First-principles data

| Compound | Symmetry | System | Functional | Remark | Result |
|---|---|---|---|---|---|
| (2×1)-reconstructed Si(100) surface with one Si–NH2 and one Si–H per dimer, all Si–NH2 on the same side of the row | - | O atom (in C5H8O2; bonded to H and C; accepting an H bond from N, donating an H bond to O) of reacted acetylacetone (enol) (inserted into a surface Si-Si bond), surface concentration Γ = 0.85 nm⁻² | r2SCAN on r2SCAN+rVV10 geometries | other products may be lower | ground-state partial charge on O from Bader analysis -1.23 e; Bader atomic charge q(O) in the core-hole final state, hole charge counted -0.73 e; adsorbate Bader electron gain in the core-hole state (overstates charge transfer) 0.19 |
| quartz (silicon(IV) oxide) | P3221, no. 154 | O-site S paired with an O vacancy (S_O–V_O), spin magnetic moments of 1 and 0 μB in charge states +1 and 0, respectively, metastable in charge state +1 | r²SCAN | one charge is never the lowest (negative U); this method missed its lab check | charge-state transition level (+/0) referenced to the VBM 0.88 eV; charge-state transition level (+/0) under the CBM 5.73 eV |
| cubic diamond (carbon) | - | Cl at a substitutional site (Cl_C), charge -2, spin 1/2, about Cs symmetry, nucleus: C with 4 C at 1.53 to 1.55 Å, 2.35 Å from the atom with the most spin | PBEsol on HSE06 geometries | - | ¹³C isotropic hyperfine parameter a_iso 17.1 MHz; dipolar part of the ¹³C hyperfine interaction, (A∥ − A_iso)/2 1.04 MHz; local spin population from Voronoi analysis 0.015 electrons |
| reduced-density amorphous InGaZnO4 (ρ = 4.75 g cm⁻³) | - | O atom (bonded to 2 In and 1 Zn; 1.74 Å from the defect) at interstitial H (charge +1; as a hydroxyl; nearest metals Zn at 2.5 Å, In at 2.6 Å, Zn at 2.6 Å, In at 2.8 Å and In at 3.0 Å) | r²SCAN | such values missed their lab check; a learned potential made the glass | ¹⁷O NMR quadrupolar coupling parameter C_Q -2.09 MHz; quadrupolar asymmetry parameter ηQ 0.77 |
| CoCl2(10-14) surface | - | reaction CoH* + Cl* → Co vacancy + CoHCl(g) at a top Co atom (originally bonded to 5 Cl), simulation cell with a 1.49 nm² cross-section parallel to the surface | r2SCAN+rVV10 | not checked against measurements; a structure isn't fully relaxed; another spin state is close in energy | desorption energy (E_des) of the etch product 2.73 eV |
| amorphous Si3N4 with 4.3 NH2 and 4.3 NH per nm² | - | reaction N-H* + Mo(NtBu)2(NMe2)2 → N-Mo(NtBu)2(NMe2)* + HNMe2 (Mo(NtBu)2(NMe2)2 = bis(tert-butylimido)bis(dimethylamido)molybdenum) at a full inhibitor layer of butanal (bound by butanal → C4H8O*; 0.9 per nm²), 1.16 nm² cell | r2SCAN+rVV10 | not checked against measurements; its edge-sharing tetrahedra may be unusually reactive; one patch of a glass that a learned potential made; the slab has a lower form | ΔETS (vs. separated reactants) -0.36 eV; ΔE‡ shift of the TS level by the inhibitor (inhibited − uninhibited, best site on each) 0.06 eV; reaction energy from the separated reactants to the adsorbed products -1.14 eV; ΔE_rxn (separated reactants → separated products) -0.68 eV |
| Ir (fcc) sigma-3 (112)[1-10] symmetric tilt grain boundary containing O | - | 1 solute atom per 0.72 nm² | PBEsol | only its sign in r2SCAN was checked against measurements | Rice-Wang ΔW_sep per solute, no solute migration to a better surface site after cleavage (< 0 embrittling) -3.05 eV |
| interstitial O in a stack of amorphous Al2O3 between Mo(110) electrodes with 6.2 more O per nm² | - | 3.3 Å inside the electrode from interface 1, 8.9×10¹³ per cm² | r²SCAN | one site in one model; not checked against measurements | E_form (EF = electrode Fermi level, μ referenced to molecular O2) -1.13 eV |
| dissociation of adsorbed CH2CH into adsorbed C2H2 and H on Mo(110) | - | - | harmonic transition-state theory on optB88-vdW//rev-vdW-DF2 | the same calculation in rev-vdW-DF2 missed its lab check on barriers; the saddle is mainly another motion than the bond's breaking | log10 of the forward rate constant in s⁻¹ at 200 °C 12.1; log10 of the forward rate constant in s⁻¹ at 300 °C 12.2; log10 of the forward rate constant in s⁻¹ at 400 °C 12.3; log10 of the backward rate constant in site⁻¹ s⁻¹ at 300 °C and unit coverages 2.2 |
| otherwise H-terminated 4H-SiC(000-1) with bilayer steps | - | reaction SiCl4(g) → SiCl3* + Cl* (dissociative adsorption) at two neighbouring atoms of a step's edge (bare Si and bare Si), cell cross-section 2.62 nm² parallel to the surface | r2SCAN+rVV10 | its electronic state is in doubt | transition-state Bader charge of the reacting Cl atom -0.78 e |
| bare W(110) | - | reaction [C2H5O]* + Hf(NEtMe)4 → NEtMe* + [C2H5O]Hf(NEtMe)3 (Hf(NEtMe)4 = tetrakis(ethylmethylamido)hafnium) at a full inhibitor layer of ethanol (bound by EtOH → C2H5O* + ½ H2; 6.7 per nm²), 1.48 nm² cell | optB88-vdW//r2SCAN+rVV10 | not checked against measurements; a structure isn't fully relaxed; an inhibitor lifts off the surface, over an unknown barrier; from a constrained structure, not a true saddle | ΔETS (vs. separated reactants) 4.01 eV; energy barrier with respect to the adsorbed state 5.01 eV |
| amorphous oxide with a metal composition of In:Ga:Zn = 2:1:1 | - | Zn atom (bonded to 4 O; 3.52 Å from the defect) at an O vacancy (charge 0; the missing O was bonded to 2 In, 1 Ga and 1 Zn; nearest metals Zn at 1.4 Å, In at 2.3 Å, In at 2.4 Å, Ga at 2.4 Å and Zn at 3.5 Å) | r²SCAN | such values missed their lab check; a learned potential made the glass; it may ionize in a larger cell | C_Q (e²qQ/h) of ⁶⁷Zn -21.3 MHz; quadrupolar asymmetry parameter ηQ 0.46 |
| monoclinic (P21/c) HfO2 | - | clamped to the polar phase's (001) plane at +3% biaxial strain, in its own lowest orientation | PBEsol | not checked against measurements | average low-frequency dielectric constant at constant strain 18.6; static out-of-plane κ at fixed strain, long and twofold axes in the film plane 20.8; orientationally averaged ε∞ 4.93; ε_min^S (static, smallest principal value) 15.8; intermediate principal value of the clamped static dielectric tensor 19.2; ε_max^S (static, largest principal value) 20.9 |
| clean ruthenium (0001) surface | - | dicarbonyl(cyclopentadienyl)(ethyl)ruthenium adsorbed on a full inhibitor layer of acetylacetone (enol) (bound by Hacac → C5H7O2* + ½ H2; 2.5 per nm²), less one molecule per cell,, cell footprint 1.57 nm² | transition-state theory on r2SCAN+rVV10 | not checked against measurements; it binds more strongly between the inhibitors; rates may be too high at low temperature; with estimated vibrations | Arrhenius parameter Ea of molecular desorption at 250 °C 0.81 eV; log10 of the frequency factor for molecular desorption in s⁻¹ at 250 °C 17.9; log10 of the rate coefficient for molecular desorption in s⁻¹ at 150 °C 8.3; log10 of the rate coefficient for molecular desorption in s⁻¹ at 250 °C 10.2; log10 of the rate coefficient for molecular desorption in s⁻¹ at 350 °C 11.4 |